Simulation summary

HSE06 gives a β-SrCN2(10-10) slab [R-3m] (slab thickness = 3.4 Å) a calculated minimum vertical band gap of 2.229 eV.
rev-vdW-DF2 predicts that orthorhombic InSr5Ge2 [Fmmm] has a mean density of states in a window of roughly ±0.4 eV centred on EF of 0.750 states/eV per atom.